crystal, space group, system, method, remark, result
reaction Ru(Me-amd)* → Ru* + Me-amd* on Al-terminated RuAl(100), -, "Me-amd: N,N'-dimethylacetamidinate", harmonic transition-state theory on r2SCAN+rVV10//rev-vdW-DF2, the same calculation in rev-vdW-DF2 missed its lab check on barriers, decadic logarithm of the forward rate coefficient in s⁻¹ at 200 °C 5.9; decadic logarithm of the forward rate coefficient in s⁻¹ at 300 °C 6.9; decadic logarithm of the forward rate coefficient in s⁻¹ at 400 °C 7.6; log10 of the reverse reaction rate per site in s⁻¹ at unit coverages and 300 °C 1.4
RuB, P-6m2, -, optB88-vdW//rev-vdW-DF2, not checked against measurements, harmonic formation enthalpy at 298 K -0.303 eV/atom
Rh, Fm-3m, "slip by 1/6[11-2] on (111), under 2% tensile biaxial strain in the plane", RPBE on r2SCAN geometries, not checked against measurements, "unstable stacking fault energy γ_usf with relaxation only normal to the slip plane 422 mJ/m²; generalized stacking fault energy (GSFE) at the end of the slip path, relaxed only normal to the fault plane 158 mJ/m²"
amorphous InGaZnO4, -, "In atom (bonded to 5 O; 2.68 Å from the defect) at interstitial H (charge -1; as a hydroxyl; nearest metals Zn at 2.4 Å, Ga at 2.4 Å, Zn at 2.5 Å, In at 2.7 Å and In at 2.8 Å)", DFT (r2SCAN), "not checked against measurements; a learned potential made the glass; metals trap two of the electrons, and in HSE06 such forms are almost never as stable as charge +1; without the cell's charged background, about 0.2 eV higher per unit of positive charge; with the core hole its sign may differ", initial-state In 1s binding energy relative to the average for indium in the defect-free film 0.08 eV; initial-state indium 1s core-electron binding energy minus that of the same atom without the defect -0.25 eV
the reaction Al(CH3O)(CH3)2* → Al(CH3O)(CH3)* + CH3* on Al-terminated Al3Ta(110), -, -, harmonic transition-state theory on rev-vdW-DF2, "this method missed its lab check on barriers; only an estimate, as no saddle converged", decadic logarithm of the forward rate coefficient in s⁻¹ at 200 °C 12.0; decadic logarithm of the forward rate coefficient in s⁻¹ at 300 °C 12.2; decadic logarithm of the forward rate coefficient in s⁻¹ at 400 °C 12.4; log10 of the reverse reaction rate per site in s⁻¹ at unit coverages and 300 °C 12.7; log10 of the fraction of gas-phase collisions with the surface that lead to reaction at 300 °C 0.0
bond scission in CH3CH* to give CH3* and CH* on the N-terminated ε-TaN(10-11) slab, -, -, r2SCAN+rVV10//rev-vdW-DF2, the same calculation in rev-vdW-DF2 missed its lab check, forward activation barrier from the adsorbed reactant 0.64 eV
hydrogen-terminated silicon (111) with one Si-H bond per top-layer atom, -, "etch step (*Si)SiHF2 + H2O(g) → *SiH + SiHF2(OH)(g) (H2O breaking the last Si-Si back bond), cell area 1.15 nm²", HSE06-D3(BJ)//r2SCAN+rVV10 with a ωB97M-V cluster correction, r2SCAN+rVV10 missed its lab check on barriers, "E(TS) − E(adsorbed reactants) 1.37 eV; E(TS) − E(separated reactants) 1.17 eV; reverse barrier height measured from the adsorbed product state 2.37 eV; overall barrier height (greatest energy of any state above any preceding one, desorption steps included) 1.37 eV"
MoI3 adsorbate on the mixed molybdenum/nitrogen termination of beta-Mo2N(001), -, -, detailed balance with unit sticking on r2SCAN+rVV10//rev-vdW-DF2, "the same calculation in rev-vdW-DF2 missed its lab check on binding energies; some starts fell apart, so it may be short-lived", lg(k_des/s⁻¹) at T = 200 °C -42.5; lg(k_des/s⁻¹) at T = 300 °C -31.9; lg(k_des/s⁻¹) at T = 400 °C -24.6
BuOH adsorbed on α-cristobalite SiO2(101) with 4.9 single silanols per nm², -, "intact molecule, surface coverage 0.61 nm^-2", r2SCAN+rVV10, -, "min. d(H···O), H-bond with surface O-H as the donor 1.73 Å; largest change in O–H bond distance upon adsorption 0.017 Å; largest change in C–O bond distance upon adsorption 0.015 Å"
the aqueous cleavage of the Si-Si bond of SiH2(SiH3)-SiH3 (a cluster model of silicon) by F⁻, -, "3 further explicit waters, etchant at 1 mol/L, associative path", LC-ωPBE-D3(BJ)/SMD//B3LYP-D4, this method missed its lab check, "G(reactant complex) − G(separated reactants) at 25 °C 35.9 kJ/mol; ΔG_TS1 relative to the sum of the isolated reactants (Si–F bond making, T = 25 °C) 75.4 kJ/mol; Gibbs free energy at 25 °C of adduct intermediate Int1 referenced to the infinitely separated reactants 70.2 kJ/mol; relative free energy of the bond-cleaved second intermediate bearing a new group on its center (25 °C, sum of isolated reactants set to zero) 118.5 kJ/mol; ΔG(25 °C) for separated reactants → TS3 (H transfer accompanying Si–O formation) 118.2 kJ/mol; ΔG_PC relative to isolated reactants (T = 25 °C) -15.9 kJ/mol"
the gas-phase reaction W(CO)5(OH2) → W(CO)4(OH2) + CO, -, -, a collision-limit estimate on ωB97M-V//PBE0-D3(BJ), not checked against measurements, log10 of an upper bound on the high-pressure rate constant in s⁻¹ at 200 °C 0.9; log10 of an upper bound on the high-pressure rate constant in s⁻¹ at 300 °C 3.8; log10 of an upper bound on the high-pressure rate constant in s⁻¹ at 400 °C 5.9
SiHN(C(CH3)(NCH(CH3)2))(CH(CH3)2) adsorbed on Co(0001), -, -, rev-vdW-DF2, -, Si–H bond distance in the adsorbate 1.72 Å